## CdMg4S4Se (space group I-4m2), -4.5% biaxial strain in the (110) plane
DFT-r2SCAN results
strain normal to the (110) plane: 5.760 %

## ScHfCu4 (space group P4/mmm)
DFT-HSE06 results
density of states within about 0.2 eV of the Fermi level: 0.357 states/eV per atom

## In2Ga2Al3As7 (space group R3m)
DFT-r2SCAN results
lattice constant a: 4.098 Å
lattice constant c: 70.42 Å
density: 4.741 g/cm³
mean distance to the nearest neighbour: 2.476 Å

## KTl2TaO4 (space group Cm)
AK13 results
mean electronic relative permittivity: 3.458
long-wavelength refractive index (mean over directions): 1.860